- NbTa2VC4 in P4/mmm: HSE06 calculated bandgap energy 0.00 eV
- L12 AlNi3, +3.6% biaxial strain in the (110) plane, other dimensions held: r2SCAN calculated bandgap energy 0.00 eV; vs experiment: unstrained AlNi3 (Cu3Au type, Pm-3m): band gap = 0 eV (a metal, no gap)
- Ag3Sc2Ba in P4/mmm: HSE06 calculated bandgap energy 0.00 eV
- Hf2GePtS8 in C2/m, on the lattice of Hf2SnPtS8: GLLB-SC calculated bandgap energy 1.16 eV
- HfLu2MgO6 in R-3: DD-RSH-CAM calculated bandgap energy 7.26 eV
- ordered K0.5Na0.5AgTe in P-3m1: HSE06 calculated bandgap energy 1.31 eV
- AlBa2Si3 in Imm2: HSE06 calculated bandgap energy 0.00 eV
- Ge5SnS5Te in P3m1, -1.2% biaxial strain in the (0001) plane: HSE06 calculated bandgap energy 0.26 eV
- MoAs2 in Fd-3m: HSE06 calculated bandgap energy 0.00 eV; vs experiment: MoAs2 (C2/m): band gap = 0 eV (a metal, no gap)
- YNiHgGe2 in I-4m2: HSE06 calculated bandgap energy 0.00 eV
- CaRbSbCl6 in P312: HSE06 calculated bandgap energy 4.45 eV
- Sr2OS in R-3m, on the lattice of Ba2OS: MS1 calculated bandgap energy 2.93 eV
- InPd3 in Pm-3m: r2SCAN+D3(BJ)-ATM calculated bandgap energy 0.00 eV
- CuGaBr4 in I-4, on the lattice of CuAlBr4: r2SCAN calculated bandgap energy 2.13 eV
- CsRbH4N2 in Pm: B3PW91 calculated bandgap energy 3.71 eV
- ZrWTe4 in R3m: HSEsol calculated bandgap energy 0.00 eV
- ordered Ga0.25Al0.75P0.5As0.5 in Pmm2: evGW@r2SCAN calculated bandgap energy 2.27 eV
- Al2Ti6O in Fm-3m: MS2 calculated bandgap energy 0.00 eV
- zinc blende AlN, +1.5% uniaxial strain along [111]: PBE0 calculated bandgap energy 5.23 eV; vs experiment: unstrained AlN (zinc blende, F-43m): band gap = 5.34 eV (indirect)
- MgC2 in P42/mnm: r2SCAN+rVV10 calculated bandgap energy 2.83 eV
- ordered PbSe0.5Te0.25S0.25 in Cm: WC calculated bandgap energy 0.46 eV
- TaWSe3S in Pm, +1.5% biaxial strain in the (001) plane, other dimensions held: r2SCAN calculated bandgap energy 0.00 eV
- Ba4LiB3N6 in Im-3m: HSE06 calculated bandgap energy 3.25 eV
- GaSbO4 in C2/m: r2SCANh+SOC calculated bandgap energy 3.13 eV
- ZnNiPtHf in F-43m, -1% biaxial strain in the (111) plane: WC calculated bandgap energy 0.00 eV
- Sc2Cl2I3Br in P1: PBE0-1/3 calculated bandgap energy 4.65 eV
- ZnRh2Nb in P4/mmm, on the lattice of MoRh2Zn: HISS calculated bandgap energy 0.00 eV
- Al2GaNP2 in P3m1, -1% biaxial strain in the (0001) plane: r2SCANh calculated bandgap energy 0.95 eV
- Ag4PtPd4 in I4/mmm, +2% uniaxial strain along [001]: HISS calculated bandgap energy 0.00 eV
- H5NBr2 in Imm2, on the lattice of H5NCl2: HSE06+D3 calculated bandgap energy 5.96 eV
- CrBa2SbO6 in C2/m, on the lattice of Sr2CrSbO6: PBEsol calculated bandgap energy 0.00 eV
- ZnHg4Se5 in I-4m2: HSE06 calculated bandgap energy 0.23 eV